monolayer ZrS2 on a polar monolayer of CuInP2Se6, √3×√3 on 1×1 cells, rotated by 30°, the polar layer strained to fit, the polar layer's dipole away from ZrS2, which lies on its side without the Cu / rev-vdW-DF2 (remark: not checked against measurements) / electrostatic potential step (vacuum above minus below) -0.469 V
AgSbP₂S₆ monolayer, CuInP₂S₆ structure type, after relaxation of an initially polar structure / HSE06 on r²SCAN+rVV10 geometries (remark: not checked against measurements; it has no polar well) / electrostatic potential step (vacuum above minus below) 0.000 V
ML ZrS₂/ML Al₂Se₃ vdW heterostructure (Al₂Se₃ in the polar α-In₂Se₃ phase), 1×1 polar layer strained to the 1×1 ZrS₂ lattice, with its polarization and tetrahedrally coordinated side toward the overlayer / rev-vdW-DF2 (remark: not checked against measurements; rough, as the gap is nearly or fully closed) / electrostatic potential step (vacuum above minus below) 0.873 V